Calculated properties

We ran rev-vdW-DF2 on the band of the antisymmetric N-C stretch of CH3 bonded to N (mixed with the rock of CH3 bonded to N; 3 modes per cell) at the reacting site after the step O-H* + Mo(NMe2)4 → O-Mo(NMe2)3* + HNMe2 on alpha-cristobalite SiO₂ (101) surface carrying 4.9 × 10¹⁴ single silanols/cm² (cell covering 1.6 square nanometres) (remark: such values missed their lab check in r2SCAN+rVV10; the product may have lower forms) and found that its harmonic band position averaged over modes with intensities as weights is 1135 cm⁻¹.